Computed values

## clean TiN(100), Mo(CO)6 adsorbed on a full inhibitor layer of trimethoxy(phenyl)silane (bound by SiPh(OMe)3 → SiC8H11O2* + CH3O*; 1.1 per nm²), lateral cell area: 1.78 nm²
r²SCAN+rVV10 results
closest approach of the molecule's O to any surface Ti atom: 2.27 Å
Δz of the precursor's Mo from the undisturbed layer's top heavy atom, positive above it: 0.5 Å
net Bader charge of the adsorbed molecule: -0.60 e

## hydroxylated monoclinic HfO2(-111), with 2.3 terminal OH and 2.3 bridging OH per nm², reaction O-H* + Ru(EtCp)2 → O-Ru(EtCp)* + EtCpH (Ru(EtCp)2 = bis(ethylcyclopentadienyl)ruthenium) at a full inhibitor layer of aniline (bound by aniline + OH* → C6H6N* + H2O; 4.6 per nm²), less one molecule per cell,, 1.31 nm² cell, gas at 10 Pa
transition-state theory on r²SCAN+rVV10 results
remark: not checked against measurements; from a constrained structure, not a true saddle; the final products' energy is unknown; with estimated vibrations
log10 of the net turnover frequency in s⁻¹ at 150 °C, neglecting competing reactions: -67.4
log10 of the net turnover frequency in s⁻¹ at 250 °C, neglecting competing reactions: -54.8
log10 of the net turnover frequency in s⁻¹ at 350 °C, neglecting competing reactions: -46.2

## α-cristobalite SiO2(101) with 4.9 single silanols per nm², methoxo(methyl)bis(methylcyclopentadienyl)hafnium adsorbed, 1.63 nm² cell, gas at 10 Pa
transition-state theory on rev-vdW-DF2//r²SCAN+rVV10 results
remark: not checked against measurements
base-10 logarithm of the equilibrium fractional coverage of the intact adsorbate at 250 °C, without reactions: -6.8

## pristine W(110), reaction HfCp(NMe2)3 → Hf(C5H5)(NMe2)2* + NMe2* (HfCp(NMe2)3 = (cyclopentadienyl)tris(dimethylamido)hafnium) at a full inhibitor layer of aniline (bound by aniline → C6H6N* + ½ H2; 2.7 per nm²), surface cell area 1.48 nm², p = 10 Pa
transition-state theory on rev-vdW-DF2//r²SCAN+rVV10 results
remark: not checked against measurements; a structure isn't fully relaxed; from a constrained structure, not a true saddle; with estimated vibrations
log10(k/s⁻¹) from the adsorbed state at 250 °C: -28.1

## pristine Ru(0001), reaction Rh(acac)3 → C15H20O6Rh* + H* (by C-H scission; Rh(acac)3 = tris(acetylacetonato)rhodium) at a full inhibitor layer of (dimethylamino)trimethylsilane (bound by SiMe3(NMe2) → SiC5H14N* + ½ H2; 1.9 per nm²), less one molecule per cell,, lateral cell area: 1.57 nm²
rev-vdW-DF2//r²SCAN+rVV10 results
remark: not checked against measurements
energy change of reaction from isolated reactants to adsorbed products: -1.79 eV

## Ge(100)-(2×1), with one H on each dimer atom, reaction Ge-H* + Ru(EtCp)2 → Ge-Ru(EtCp)* + EtCpH (Ru(EtCp)2 = bis(ethylcyclopentadienyl)ruthenium), 1.28 nm² cell
optB88-vdW//r²SCAN+rVV10 results
remark: r2SCAN+rVV10 missed its lab check on barriers; a lower path may exist
reaction barrier from the adsorbed state: 1.39 eV
TS energy relative to separated reactants: 0.53 eV

## a-MoO₃ surface (4.1 OH nm⁻²) representing the native oxide of molybdenum, reaction Ru(PhEt)(Et-chd) → C16H21Ru* + H* (by C-H scission; Ru(PhEt)(Et-chd) = (1-ethyl-1,4-cyclohexadiene)(ethylbenzene)ruthenium), lateral cell area: 1.46 nm²
HSE06-D3(BJ)//r²SCAN+rVV10 results
remark: r2SCAN+rVV10 missed its lab check on barriers; a lower path may exist; from a constrained structure, not a true saddle; its electronic state is in doubt; one patch of a glass that a learned potential made
reaction barrier from the adsorbed state: 1.62 eV
TS energy relative to separated reactants: -0.58 eV

## β-Si3N4(0001) with 6.0 Si-H and 6.0 NH per nm², reaction Si-H* + MoF6 → Si-F* + MoHF5, 1.50 nm² cell, gas at 10 Pa
transition-state theory on rev-vdW-DF2//r²SCAN+rVV10 results
remark: this method missed its lab check on sticking probabilities
log10 of the reverse rate constant in s⁻¹ at 250 °C: 2.7
log10 γ (γ = reaction probability per collision) at 250 °C: -9.6

## silicon (100)-(2×1) surface in which every dimer carries one NH₂ group and one hydrogen atom (NH₂ always on the same side of the row), reaction N-H* + Hf(NEtMe)4 → N-Hf(NEtMe)3* + HNEtMe (Hf(NEtMe)4 = tetrakis(ethylmethylamido)hafnium), lateral cell area: 1.18 nm²
r²SCAN+rVV10 results
remark: not checked against measurements
energy change of reaction from isolated reactants to adsorbed products: -1.29 eV
reaction energy to the fully separated products, referenced to the separated reactants: -0.56 eV
desorption energy E_des of the gas-phase product: 0.73 eV

## bare Cu(100), reaction Hf(NEtMe)4 → C12H31HfN4* + H* (by C-H scission; Hf(NEtMe)4 = tetrakis(ethylmethylamido)hafnium), 1.01 nm² cell, gas at 10 Pa
transition-state theory on r²SCAN+rVV10 results
remark: this method missed its lab check on sticking probabilities; crowded by its periodic images
Arrhenius activation energy of the reaction from the adsorbed state at 250 °C: 0.83 eV
log10(ν / s⁻¹) of the reaction out of the adsorbed state at 250 °C: 13.6
log10(k/s⁻¹) from the adsorbed state at 250 °C: 5.6
log10 of the reverse rate constant in s⁻¹ at 250 °C: 5.4

## wurtzite-structure (B4) CoO(0001) with 5.7 bridging OH per nm², standing in for the native oxide of cobalt, reaction O-H* + Mo(NtBu)2(NMe2)2 → O-Mo(NtBu)(NHtBu)(NMe2)2* (Mo(NtBu)2(NMe2)2 = bis(tert-butylimido)bis(dimethylamido)molybdenum), lateral cell area: 1.40 nm²
r²SCAN+rVV10 results
dTS(H–N) of the bond formed in the reaction: 1.26 Å
dTS(Mo–O) of the bond formed in the reaction: 2.25 Å
dTS(O–H) of the bond cleaved in the reaction: 1.26 Å
lower bound on the magnitude of the imaginary vibrational frequency at the transition state: 1363 1/cm

## amorphous Al₂O₃ film surface with an areal OH density of 7.2/nm², reaction O-H* + MoO2(acac)2 → O-MoO2(acac)* + Hacac (MoO2(acac)2 = bis(acetylacetonato)dioxomolybdenum) at a full inhibitor layer of (dimethylamino)trimethylsilane (bound by SiMe3(NMe2) + H* → SiC3H9* + C2H7N; 2.7 per nm²), lateral cell area: 1.11 nm²
rev-vdW-DF2//r²SCAN+rVV10 results
remark: not checked against measurements; one patch of a glass that a learned potential made; the slab has a lower form
energy change of reaction from isolated reactants to adsorbed products: -0.37 eV
reaction energy to the fully separated products, referenced to the separated reactants: -0.06 eV

## Mo(110) + (2×1)-O(3-fold hollow) at θ = 1/2, reaction Ru(tmm)(CO)3 → Ru(tmm)(CO)2* + CO* (Ru(tmm)(CO)3 = tricarbonyl(trimethylenemethane)ruthenium) at a full inhibitor layer of butanethiol (bound by BuSH → C4H9S* + ½ H2; 5.0 per nm²), lateral cell area: 1.82 nm²
r²SCAN+rVV10 results
remark: not checked against measurements; a higher saddle may lie on the way
TS energy relative to separated reactants: 2.60 eV
reaction barrier from the adsorbed state: 3.16 eV
ΔETS, inhibited minus uninhibited surface, each at its best site: 3.06 eV